Computed values

formula & space group & theory & remark & net magnetization [μB per atom] \\
\hline
TaWB2 & C2/m & PBEsol & - & 0.0 \\
nickel telluride Ni7Te4 & Immm, #71 & r2SCAN & the magnetic order is undecided & 0.0 \\
PbTi(PO4)2 & C2/c, #15 & r2SCAN & - & 0.0 \\
strontium zinc tungsten oxide Sr2ZnWO6 & P2_1/c, #14 & r2SCAN & - & 0.0 \\
Sb20S3F54 & P1, #1 & r2SCAN+rVV10 & - & 0.0 \\
copper zinc titanium oxide CuZnTiO4 & P4_122, #91 & HSE06 & - & 0.0 \\
zirconium sulfide ZrS2 & P2_1/m, #11 & r2SCAN+rVV10 & - & 0.0 \\
LiCuAl intermetallic & Imma, #74 & r2SCAN & - & 0.0 \\
LiSr6La2V3O16 & Cm, #8 & r2SCAN+U & - & 0.0 \\
lithium platinum aluminum silicide Li12Pt9Al26Si & P-3m1, #164 & BEEF-vdW & - & 0.0 \\
Pd5Bi intermetallic & P-3m1, #164 & r2SCAN & - & 0.0 \\
SnIrBr5 & C2/m & r2SCAN & - & 0.0 \\
lanthanum niobium oxide LaNb3O6 & P-62m, #189 & r2SCAN & - & 0.0 \\
CaYSi2Te6 & P-1, #2 & r2SCAN+rVV10 & - & 0.0 \\
Sc2O & P42/mnm & r2SCAN & - & 0.0 \\
AlO(OH) & R3m & r2SCAN+rVV10 & - & 0.0 \\
Li4Sr2LuAlSiN6 & Cm, #8 & HSEsol & - & 0.0 \\
Ti3WSb2O12 & R-3c, #167 & HSE06 & - & 0.0 \\
Na3BO3 & P21/c & r2SCAN & - & 0.0 \\
Mg5FeSiO8 & Immm, #71 & HSE06 & - & 0.0 \\
CsPr3CTe3 & P6_3/m, #176 & r2SCAN+rVV10 & 4f moments left out & 0.0 \\
WIr2 intermetallic & Pnma, #62 & r2SCAN & - & 0.0 \\
CoIr2Te3I3 & P4_2/mmc, #131 & r2SCAN & - & 0.0 \\
Pd3Cu & P-3m1 & r2SCAN & the magnetic order is undecided & 0.1 \\